DFT results

## the reaction CoCp(CO)2* → Co(CO)2* + (Cp)* on Co/Si-terminated CoSi(100) precovered with 14.1 Si per nm², 1.56 nm² cell
r²SCAN+rVV10//rev-vdW-DF2 results
remark: the same calculation in rev-vdW-DF2 missed its lab check on clean surfaces' barriers; the surface itself rearranges; the barrier may be too high, as the path starts above the reactants' lowest state; DFT didn't follow the whole path; the slab's lower magnetic state isn't used
intrinsic activation energy of the surface step, from the adsorbed reactant: 0.62 eV

## reaction IrCp(CO)2* → IrCp(CO)* + CO* on Ir(111) precovered with 5.0 O per nm², surface cell area 1.61 nm²
r²SCAN+rVV10//rev-vdW-DF2 results
remark: the same calculation in rev-vdW-DF2 missed its lab check on clean surfaces' barriers
transition-state energy relative to the gas-phase reactant: -2.92 eV

## bare cubic TaN(100), distorted, surface Ta atom (bonded to 5 N, and to S of the adsorbate; 0.6 Å below the adsorbate-free surface's top heavy atom) beside intact adsorbed MeSH, coverage 0.65 per nm²
r²SCAN ΔSCF on r²SCAN+rVV10 geometries results
remark: its lab check passed, but had no case like this; the thin slab distorts; the surface is metastable, as it has a lower form; the slab is probably too thin, so it may be 0.4 eV off; its calibration, in a metal, may not carry over
Ta 4f7/2 binding energy (referenced to the Fermi level, calibrated to one measured line): 23.89 eV

## amorphous Ga-Zn oxide (Ga:Zn = 1:2), Zn atom (bonded to 4 O at 1.95 to 2.11 Å), defect-free, quenched sample 5
LAK on r²SCAN geometries results
remark: such values missed their lab check; a learned potential made the glass
C_Q(⁶⁷Zn): 19.9 MHz